DFT results

BaLa$_{2}$MnO$_{6}$ (space group P2$_{1}$)
functional: r2SCAN+U
net magnetization: 0.00 μ_B/atom